First-principles data

Calculations on a Zn atom (neighbours O at 1.84, 1.90 and 1.94 Å; nearest metal Ga at 2.76 Å; 2.76 Å from the defect) at an O vacancy (charge +2; the missing O was bonded to 1 Ga and 2 Zn; nearest metals Zn at 2.6 Å, Zn at 2.8 Å, Zn at 2.9 Å, Ga at 2.9 Å and Ga at 3.5 Å) in amorphous InGaZnO4 with DFT-r2SCAN (remark: such values missed their lab check; a learned potential made the glass) yield a ⁶⁷Zn quadrupole coupling constant (C_Q) of 51.9 MHz and an electric field gradient asymmetry parameter of 0.50. Calculations on the reaction Si-H* + SiH3Cl → Si-SiH3* + HCl on H/Si(100)-(2×1) at one H per dimer atom (1.18 nm² cell, gas at 10 Pa) with transition-state theory on ωB97M-V//r2SCAN+rVV10 (remark: r2SCAN+rVV10 missed its lab check on sticking probabilities; with estimated vibrations) yield a log10(r<sub>net</sub> / s⁻¹) per site at 150 °C, competing reactions neglected of -18.5, a log10(r<sub>net</sub> / s⁻¹) per site at 250 °C, competing reactions neglected of -14.7, a log10(r<sub>net</sub> / s⁻¹) per site at 350 °C, competing reactions neglected of -12.0 and a log10(r<sub>net</sub> / s⁻¹) per site at 450 °C, competing reactions neglected of -10.1. Calculations on interstitial O in bixbyite In2O3 (Ia-3) (charge +1, spin 1/2, about C1 symmetry, nucleus: In with 6 O at 2.12 to 2.24 Å, 4.62 Å from the atom with the most spin) with DFT-HSE06 (remark: the isotropic part lacks core polarization) yield a ¹¹⁵In hyperfine A-tensor eigenvalue with the smallest absolute value of -6.04 MHz, an indium-115 hyperfine tensor eigenvalue with the second-largest absolute value of -6.54 MHz and a largest-magnitude principal component of the indium-115 hyperfine interaction of -6.57 MHz. Calculations on the (213) surface plane of Al<sub>3</sub>Ta (#139) (outer planes as cut: Al/Ta/Al/Al at depths of 0.0/0.4/0.7/1.1 Å, axes: 3.8 × 3.8 × 8.6 Å) with RPBE//rev-vdW-DF2 (remark: not checked against measurements) yield a work function of 4.18 eV. Experimentally, Al3Ta (phase not stated) has a work function of 3 eV (1500 K, approximate). With ωB97M-V//ωB97X-D3(BJ), we obtain for the gas-phase dissociation AlMe2(OAc)⁺ → AlMe2 + OAc⁺ (rearranged) (remark: not checked against measurements) a dissociation energy (T = 0 K) of 4.91 eV. Calculations on tetragonal (P42/nmc) HfO2 with Gd on 6.25% of the cation sites and compensating vacancies on 1.56% of the O sites (clamped to the polar phase's (001) plane at 0% biaxial strain, in its own lowest orientation, one quasi-random Hf30Gd2O63 cell) with DFT-r2SCAN (remark: not checked against measurements; the tetragonal cell is distorted, and is tetragonal only on average) yield a mean electronic dielectric constant of 4.65. With rev-vdW-DF2//r2SCAN+rVV10, we obtain for the etch step HBr(g) → Br (held as an anion, near the surface but with no covalent bond to it) + H (on 1 O) (HBr splitting its H-Br bond, starting over Hf and O) on amorphous HfO<sub>2</sub> surface with 6.7 OH nm⁻² (1.19 nm² cell) (remark: not checked against measurements; one patch of a glass that a learned potential made) an E<sub>ads</sub> before reaction (negative = bound) of -0.35 eV and a reaction energy from the separated reactants to the product of -1.15 eV. Calculations on a single gas-phase pair of neutral Cl and Ti atoms (lowest electronic state found, positive if the Ti end is positive) with scalar-relativistic r2SCAN yield a net electric dipole at a pair distance of 0.5 Å of 3.40 D, a net electric dipole at a pair distance of 0.6 Å of 0.83 D, a net electric dipole at a pair distance of 0.7 Å of 0.81 D, a net electric dipole at a pair distance of 0.8 Å of 1.57 D, a net electric dipole at a pair distance of 0.9 Å of 1.71 D and a net electric dipole at a pair distance of 1 Å of 1.51 D. Calculations on a single gas-phase pair of neutral Na and Cr atoms (lowest electronic state found, relative to the separate atoms) with scalar-relativistic r2SCAN (remark: not checked against measurements) yield an interaction energy at a separation of 1 Å of 57.01 eV, an interaction energy at a separation of 1.1 Å of 37.33 eV, an interaction energy at a separation of 1.2 Å of 24.64 eV, an interaction energy at a separation of 1.3 Å of 16.17 eV, an interaction energy at a separation of 1.4 Å of 10.79 eV and an interaction energy at a separation of 1.5 Å of 7.336 eV. Calculations on a copper-for-silicon substitution (CuSi) in NiSi (#62) with DFT-r2SCAN yield a QTAIM atomic charge q(Cu) of 0.05 e, a local magnetic moment on Cu of 0.0 Bohr magnetons, an Ω<sub>rel</sub> of -0.6 Å^3, a shortest copper-nickel distance of 2.40 angstrom and a shortest copper-silicon distance of 2.52 angstrom. Calculations on Mo(110): BHOC(CH<sub>3</sub>)(CHC(CH<sub>3</sub>)(O))* -> BOC(CH<sub>3</sub>)(CHC(CH<sub>3</sub>)(O))* + H* with harmonic transition-state theory on optB88-vdW//rev-vdW-DF2 (remark: the same calculation in rev-vdW-DF2 missed its lab check on barriers) yield a log10 k<sub>fwd</sub> (s⁻¹) at 200 °C of 10.7, a log10 k<sub>fwd</sub> (s⁻¹) at 300 °C of 11.2, a log10 k<sub>fwd</sub> (s⁻¹) at 400 °C of 11.6 and a log10 k<sub>b</sub> (s⁻¹ per site, unit coverages) at 300 °C of 11.0. Calculations on a Zn atom (bonded to 4 O; to 5 O without the defect; 2.38 Å from the defect) at an O vacancy (charge 0; the missing O was bonded to 1 In and 3 Zn; nearest metals Zn at 1.7 Å, Zn at 1.9 Å, In at 2.2 Å, Zn at 2.4 Å and Zn at 3.1 Å) in amorphous In-Zn mixed oxide with a molar In-to-Zn ratio of 1:3 with DFT-r2SCAN (remark: not checked against measurements; a learned potential made the glass; it may ionize in a larger cell; with the core hole its sign may differ) yield an initial-state Zn 1s core-level binding energy shift relative to the Zn average in the defect-free film of 0.60 eV and an initial-state Zn 1s core-level binding energy shift relative to the same atom in the defect-free structure of 0.38 eV. Calculations on interstitial P in TiSi2 (Fddd) (most stable site, P takes a site of Si and pushes that atom out, P next to 4 Si and 4 Ti, host Si displaced off the lattice sites, P taken from P2 gas) with DFT-r2SCAN (remark: not checked against measurements; a lower, broken-up form of the interstitial isn't counted) yield a solution energy E<sub>sol</sub> excluding zero-point energy of 1.24 eV and a heat of solution with zero-point correction of 1.27 eV. With rev-vdW-DF2, we obtain for CH3CH2CH2CH adsorbed on Si-terminated Mo3Si(110) a shortest C-Si distance (adsorbate C, surface Si) of 1.90 angstrom, a shortest C-Mo distance (adsorbate C, surface Mo) of 2.21 angstrom and a r<sub>max</sub>(C–C), adsorbate-internal bonds of 1.54 angstrom. With DFT-r2SCAN, we obtain for Y on Sn's site in rutile SnO2 (P42/mnm) (charge -1) (remark: such values missed their lab check, which had only other elements) a ΔE<sub>B</sub>(Sn 3d) relative to the perfect crystal (initial state, mean of 2 atoms 3.2 Å from the defect centre) of -0.56 eV and a ΔE<sub>B</sub>(Sn 3d) relative to the perfect crystal (initial state, mean of 3 atoms 3.7 Å from the defect centre) of -0.38 eV. With ωB97M(2)//PBE0-D3(BJ), we obtain for the gas-phase reaction W(OEt)6 → WH(OEt)5 + MeCHO (remark: not checked against measurements) an enthalpy change of the reaction at 298 K of 159.4 kJ mol⁻¹. With ωB97X-D3(BJ), we obtain for gaseous MoHF5⁺ (doublet, rearranged, cation of: pentafluorohydridomolybdenum) a Hirshfeld charge on Mo of 1.22 e, a Hirshfeld charge on H of 0.31 e, a least positive Hirshfeld charge at a single F center of -0.14 e, a most positive Hirshfeld charge on a single F atom of -0.07 e, a Hirshfeld ρ<sub>s</sub>(Mo) of 0.79 and a Hirshfeld ρ<sub>s</sub>(H) of 0.00. Calculations on an isolated 1.74 nm thick (111) slab of CoSi<sub>2</sub> (#225) (17 atomic layers, both faces Si-terminated and cut 1.53 Å above the next Si layer, 300 K, current along [1-21]) with PBEsol on rescaled r2SCAN geometries (remark: not checked against measurements) yield a ballistic-limit G/W (chemical potential shift Δμ = -0.2 eV) of 18.1 G₀/nm, a ballistic-limit G/W (chemical potential shift Δμ = -0.1 eV) of 16.9 G₀/nm, a ballistic-limit G/W (chemical potential shift Δμ = +0.1 eV) of 16.5 G₀/nm and a ballistic-limit G/W (chemical potential shift Δμ = +0.2 eV) of 15.6 G₀/nm. Calculations on an O atom (neighbours Zn at 2.00 Å (which has 4 O), Zn at 2.01 Å (4 O), In at 2.14 Å (5 O), In at 2.21 Å (4 O); 2.61 Å from the defect) at an O vacancy (charge +1; the missing O was bonded to 2 In and 2 Zn; nearest metals In at 2.0 Å, Zn at 2.1 Å, In at 2.5 Å, Zn at 2.6 Å and Zn at 3.4 Å) in amorphous In-Zn oxide (In:Zn = 1:5) with HSE06 on r2SCAN geometries (remark: a learned potential made the glass; it may ionize in a larger cell; this form is never the stable one in HSE06) yield a l = 0 component of the spin population in the atom's PAW augmentation sphere of 0.008 electrons and a p contribution to the atom's net spin in its projector augmented-wave (PAW) sphere of 0.055 electrons. With r2SCAN+rVV10, we obtain for the etch step (*O)3SnF + H2O(g) → (*O)2SnF(OH)···*OH (H2O adding across the Sn-O back bond; Sn in place of the reacting Si atom) on α-cristobalite SiO2(101) with 4.9 single silanols per nm² (1.63 nm² cell) (remark: this method missed its lab check on barriers) an activation energy E<sub>a</sub> with respect to the adsorbed reactant state of 0.67 eV, a ΔE‡ measured from the separated reactants of -0.38 eV and an E<sub>a</sub> (reverse) of 0.34 eV. Calculations on gaseous TiCpMe2⁻ (triplet, anion of: (cyclopentadienyl)dimethyltitanium) with ωB97X-D3(BJ) yield a zero-point vibrational energy of 4.075 eV. With RPBE//rev-vdW-DF2, we obtain for CH<sub>3</sub>C(CH<sub>3</sub>)NH<sub>2</sub>(ads) → CH<sub>3</sub>C(CH<sub>3</sub>)NH(ads) + H(ads) on the Rh(111) surface a transition-state energy relative to the adsorbed reactant of 1.36 eV. Calculations on B in place of one Ni atom in the top plane of the ferromagnetic Ni(100) surface with r2SCAN+rVV10 on rescaled rev-vdW-DF2 geometries (remark: the same calculation in rev-vdW-DF2 missed its lab check on pure metals) yield a reaction energy for substituting B for Ni, consuming BH<sub>3</sub>(g) and releasing 3/2 H<sub>2</sub>(g) and ferromagnetic Ni(s) of -1.23 eV and an E<sub>segr</sub> from a like site at 5.2 Å depth to this site (negative if exothermic) of -0.95 eV. Calculations on an isolated 1.16 nm thick (100) slab of Ir (#225) (6 atomic layers, with 6.7 F atoms/nm² adsorbed in an ordered layer on the top face, 300 K, current along [001]) with PBEsol + non-self-consistent spin-orbit coupling on rescaled r2SCAN geometries (remark: not checked against measurements) yield a ballistic-limit G/W (chemical potential shift Δμ = -0.2 eV) of 18.9 G₀/nm, a ballistic-limit G/W (chemical potential shift Δμ = -0.1 eV) of 17.9 G₀/nm, a ballistic-limit G/W (chemical potential shift Δμ = +0.1 eV) of 17.4 G₀/nm and a ballistic-limit G/W (chemical potential shift Δμ = +0.2 eV) of 17.5 G₀/nm.